Compound	Space group	System	Method	Remark	Result
Mo1 Si2	I4/mmm	V_Mo–F complex, F at a site neighboring 1 Si	DFT (r2SCAN)	not checked against measurements	vacancy trapping energy of interstitial fluorine neglecting zero-point energy (positive when trapping is favorable) 4.30 eV; interstitial F–vacancy binding energy including zero-point energy (positive = attractive) 4.31 eV
the reaction SiI* → I* + Si* on Si-terminated HfSi(210) (axes b < c < a)	-	-	rev-vdW-DF2	not checked against measurements	ΔE_rxn (species adsorbed separately) -0.34 eV
the reaction Ir(CH2CHCH2)(CO)3* + O* → Ir(CH2CCH2)(CO)3* + OH* on Ir(111) precovered with 7.4 O per nm²	-	1.61 nm² cell	r2SCAN+rVV10//rev-vdW-DF2	the same calculation in rev-vdW-DF2 missed its lab check on clean surfaces' barriers; the barrier may be far too high, as the path may not begin at the reactant's lowest pose; the clean surface was searched harder than the layer; the clean surface's cell may differ in width	ΔE_a,app (covered − clean), with gas-phase reference states 2.10 eV
amorphous In-Ga-Zn oxide (In:Ga:Zn = 3:1:1)	-	In atom (bonded to 5 O and 1 H; to 5 O without the defect; 2.11 Å from the defect) at interstitial H (charge -1; as H on metal; nearest metals Zn at 1.9 Å, In at 1.9 Å, In at 2.1 Å, In at 3.1 Å and In at 3.2 Å)	LAK on r2SCAN geometries	such values missed their lab check, which had only other elements; a learned potential made the glass; usually not the lowest form at this charge; includes a lasting rearrangement of the glass	¹¹⁵In NQCC (C_Q) -85 MHz
amorphous indium gallium oxide with an atomic In:Ga ratio of 3:1	-	In atom (bonded to 5 O; 3.85 Å from the defect) at interstitial H (charge -1; as H on metal; nearest metals In at 1.9 Å, In at 2.0 Å, Ga at 2.7 Å, In at 3.2 Å and In at 3.2 Å)	HSE06 on r2SCAN geometries	such values missed their lab check, which had only other elements; a learned potential made the glass; usually not the lowest form at this charge; includes a lasting rearrangement of the glass; the sign means little, as η is near 1	¹¹⁵In NQCC (C_Q) -177 MHz
gas-phase dissociative ionization e⁻ + SiF3(StBu) → SiF3 + StBu⁺ (rearranged) + 2 e⁻	-	-	CCSD(T)//ωB97X-D3(BJ)	not checked against measurements	thermodynamic energy threshold E_thr at 0 K 10.55 eV
3C-GaP	-	P_i center, charge -1, C2 symmetry, atom: the defect's P, with 1 P and 2 Ga as neighbours	DFT (r2SCAN)	-	maximum eigenvalue of the atom's 3×3 on-site Hessian block (all other atoms frozen) 20.3 eV/Å²; on-site IFC (intermediate axis, other atoms fixed) 13.4 eV/Å²; self-force constant along the softest principal axis with the rest of the lattice frozen 6.49 eV/Å²
MgZnO2 (Pmc21) with 6.25% of the O sites occupied by H (2.6×10²¹ cm⁻³)	-	ordered alloy, periodic array of neutral dopants, site beside 2 Mg and 2 Zn, at the undoped r2SCAN lattice, site symmetry m, no spin-orbit coupling	HSE06 on r2SCAN geometries	this method missed its lab check; another form is close in energy, and other methods may prefer it	Drude optical mass parallel to a for the undoped host bands rigidly filled with the same number of conduction electrons 0.567 m0; rigid-band optical effective mass of the undoped host along the b axis at the same electron density 0.584 m0; c-axis optical effective mass of the undoped host at the same electron density in the rigid-band approximation 0.574 m0
α-Al2O3	-	Ge_Al–Hf_Al, charge -1, spin 1/2, about C3 symmetry, nucleus: O with 4 Al at 1.81 to 2.02 Å, 4.2 Å from the atom with the most spin, mean of 3 alike	hybrid DFT (HSE06)	-	isotropic hyperfine parameter a for ¹⁷O -3.45 MHz; anisotropic part b of the ¹⁷O hyperfine interaction (A∥ = a_iso + 2b) -0.43 MHz; net spin within the atom's Voronoi cell 0.002 electrons; p-projected spin magnetization within the atom's PAW sphere 0.001 electrons
Al8 As7 Sb1	F-43m	C_Al center, ordered alloy, 16e Wyckoff site, As3Sb1 coordination, average bond length 2.49 Å, defect-favouring growth limit, μ_C = 0 eV and μ_Al = -0.54 eV referenced to the pure elements	r2SCAN with HSE06 band edges	not checked against measurements	formation energy in the +1 charge state with the Fermi level at the valence band maximum 3.44 eV; formation energy in the 0 charge state with the Fermi level at the valence band maximum 4.58 eV; formation energy in the -1 charge state with the Fermi level at the valence band maximum 6.15 eV; defect formation energy E^f for a mid-gap Fermi level 4.26 eV
chlorine-terminated silicon (100) in the 2×1 reconstruction (one Cl at each end of every dimer)	-	one impact of a neutral 25 eV Xe atom, normal incidence, impact parameter 1.91 Å to Si (1.2 Å below the top) and 0.14 Å to another Si (2.5 Å below the top), slab at 0 K	RPBE on r2SCAN geometries	not checked against measurements; not converged with the k-mesh; a longer run might end differently; one trajectory, not a mean	irreversible energy change: relaxed slab with the Xe and all ejecta at rest, over the untouched slab and the free projectile 8.19 eV
Ni3 Si1	Pm-3m	vacancy-assisted Rh migration, Ni sublattice, paired with V_Ni, rich limits at the elemental references or the onset of spontaneous vacancy formation, other compounds not considered	optB86b-vdW on r2SCAN geometries	the same calculation in r2SCAN missed its lab check; an upper bound; diffusion in real samples may be far faster	activation energy of diffusion with equilibrium vacancies, Ni-rich 2.57 eV; activation energy of diffusion with equilibrium vacancies, Si-rich 1.97 eV
bare C54-TiSi2(001)	-	Mo atom (in C6MoO5; bonded to 6 C) of reacted Mo(CO)6 (split into C6MoO5 (on Si and Ti) and O (on Si and Ti)), coverage 0.64 per nm²	r2SCAN on r2SCAN+rVV10 geometries	the thin slab distorts; the surface is metastable, as it has a lower form; other products may be lower	ground-state q_Bader(Mo) 1.36 e; Bader charge on Mo in the core-hole state, including the charge of the hole 1.06 e; Bader electron gain ΔN of the adsorbate in response to core ionization (overestimates the transferred charge) 0.59
polar Pca2₁ HfO2 with cation-site fractions of 3.12% La and 3.12% V	-	stress-free, Hf30LaVO64 SQS supercell, one configuration	r2SCAN+rVV10	not checked against measurements	mean optical dielectric constant 4.85
vapor-phase oxidative addition (OA) step MoI4 + Si2H6 → Mo(SiH3)2I4	-	-	PW6B95-D3(BJ) on a saddle from the learned potential OrbMol-v2	not checked against measurements; DFT didn't confirm this saddle	electronic energy of the transition structure in step 2 of the 2-step singlet mechanism referenced to the isolated reactants 63.5 kJ/mol
4H-SiC	P63mc	Mg on Si's site next to vanadium (V, which isn't a vacancy) on Si's site, 4H polytype, charge +1, Cs symmetry, local vibrational mode: the 2nd highest of 4, mostly of atoms other than the defect's Mg, in a phonon gap	DFT (r2SCAN)	-	fraction of the mode's kinetic energy on a C atom 2.11 Å from the defect's Mg atom (larger fraction of 2 such atoms) 0.31; fraction of the mode's kinetic energy on a C atom 2.09 Å from the defect's Mg atom 0.21; kinetic energy fraction of the mode localized on the smaller contributor of the 2 C neighbors at 2.11 Å from the defect Mg 0.10; fraction of the mode's kinetic energy localized on the defect's Mg atom 0.07